First-principles data

We ran PBEsol0 on trigonal silicon dicarbide in P-3m1 (under biaxial strain of -1% in the (0001) plane) and found that its calculated electronic band gap is 1.3 eV.